Formula; Symmetry; Functional; Result
Au5Al3; P4/mmm; r2SCAN meta-GGA; "Au 5d PDOS at EF (states/eV/Au atom) 0.055; Al 3p PDOS at EF (states/eV/Al atom) 0.23"
Pd3ZnSb; P21/m; r2SCAN meta-GGA; "Pd 4d PDOS at EF (states/eV/Pd atom) 0.26; Zn 3d PDOS at EF (states/eV/Zn atom) 0.007; Sb 5s PDOS at EF (states/eV/Sb atom) 0.11; Sb 5p PDOS at EF (states/eV/Sb atom) 0.49"
Mn2PtGa; P4/mmm; r2SCAN meta-GGA; "Mn 3d PDOS at EF (states/eV/Mn atom) 0.37; Pt 5d PDOS at EF (states/eV/Pt atom) 0.17; Ga 4s PDOS at EF (states/eV/Ga atom) 0.045; Ga 4p PDOS at EF (states/eV/Ga atom) 0.38"
Y4NiSb; P21/m; r2SCAN meta-GGA; "Y 4d PDOS at EF (states/eV/Y atom) 0.69; Ni 3d PDOS at EF (states/eV/Ni atom) 0.24; Sb 5s PDOS at EF (states/eV/Sb atom) 0.011; Sb 5p PDOS at EF (states/eV/Sb atom) 0.11"
CaCu; P21/m; r2SCAN meta-GGA; "Ca 3d PDOS at EF (states/eV/Ca atom) 0.44; Cu 3d PDOS at EF (states/eV/Cu atom) 0.054"
Fe3Sn7; Im-3m; r2SCAN meta-GGA; "Fe 3d PDOS at EF (states/eV/Fe atom) 0.88; Sn 5s PDOS at EF (states/eV/Sn atom) 0.071; Sn 5p PDOS at EF (states/eV/Sn atom) 0.40"
La2Rh4ZnAs3; P-4m2; r2SCAN meta-GGA; "La 5d PDOS at EF (states/eV/La atom) 0.56; La 4f PDOS at EF (states/eV/La atom) 0.076; Rh 4d PDOS at EF (states/eV/Rh atom) 0.65; Zn 3d PDOS at EF (states/eV/Zn atom) 0.012; As 4s PDOS at EF (states/eV/As atom) 0.017; As 4p PDOS at EF (states/eV/As atom) 0.30"
YNiZn; Pnma; r2SCAN meta-GGA; "Y 4d PDOS at EF (states/eV/Y atom) 0.71; Ni 3d PDOS at EF (states/eV/Ni atom) 0.37; Zn 3d PDOS at EF (states/eV/Zn atom) 0.009"
MgZr3Tc2; P4/mmm; r2SCAN meta-GGA; "Zr 4d PDOS at EF (states/eV/Zr atom) 0.69; Tc 4d PDOS at EF (states/eV/Tc atom) 0.34"
Th2Zn17-type Sm2Fe15Al2; -; r2SCAN meta-GGA; "Sm 5d PDOS at EF (states/eV/Sm atom) 0.50; Fe 3d PDOS at EF (states/eV/Fe atom) 0.60; Al 3p PDOS at EF (states/eV/Al atom) 0.28"
Fe2MoAl; P4/mmm; r2SCAN meta-GGA; "Fe 3d PDOS at EF (states/eV/Fe atom) 0.76; Mo 4d PDOS at EF (states/eV/Mo atom) 0.76; Al 3p PDOS at EF (states/eV/Al atom) 0.15"
Ti3V2P3; P63/mcm; r2SCAN meta-GGA; "Ti 3d PDOS at EF (states/eV/Ti atom) 1.18; V 3d PDOS at EF (states/eV/V atom) 0.66; P 3p PDOS at EF (states/eV/P atom) 0.095"
CuAg2Au; P4mm; r2SCAN meta-GGA; "Cu 3d PDOS at EF (states/eV/Cu atom) 0.089; Ag 4d PDOS at EF (states/eV/Ag atom) 0.040; Au 5d PDOS at EF (states/eV/Au atom) 0.091"
Ca4Pd3Au; Pmm2; r2SCAN meta-GGA; "Ca 3d PDOS at EF (states/eV/Ca atom) 0.26; Pd 4d PDOS at EF (states/eV/Pd atom) 0.076; Au 5d PDOS at EF (states/eV/Au atom) 0.029"
V2Ir3Pt; Cmmm; r2SCAN meta-GGA; "V 3d PDOS at EF (states/eV/V atom) 0.89; Ir 5d PDOS at EF (states/eV/Ir atom) 0.44; Pt 5d PDOS at EF (states/eV/Pt atom) 0.34"
Cu4PdS4; I-42m; r2SCAN meta-GGA; "Cu 3d PDOS at EF (states/eV/Cu atom) 0.42; Pd 4d PDOS at EF (states/eV/Pd atom) 1.02; S 3p PDOS at EF (states/eV/S atom) 0.72"